crystal  symmetry  system  theory  calculated energy gap [eV]
Y<sub>3</sub>AgZn<sub>2</sub> intermetallic  #123  (110) facet, 10.0 Å film  HSE06  0.00